First-principles data

- a-InGaZnO₄, 24 Ga atoms, non-defective cell, melt-quench realization 6: r2SCAN with semicore states (remark: such values missed their lab check; a learned potential made the glass) avg. ⁷¹Ga QCC magnitude (C_Q, all sites) 16.3 MHz, ⁷¹Ga QCC C_Q (mean magnitude over the 10 atoms with oxygen coordination number 4) 15.3 MHz, ⁷¹Ga QCC C_Q (mean magnitude over the 12 atoms with oxygen coordination number 5) 17.8 MHz